compound; space group; system; method; D(E) averaged from about 0.2 eV below to about 0.2 eV above E_F [states/eV per atom]
orthorhombic Ni3AgCu2Bi2; Pmm2, no. 25; ε_[010] = -0.8%, uniaxial; DFT-LDA; 0.649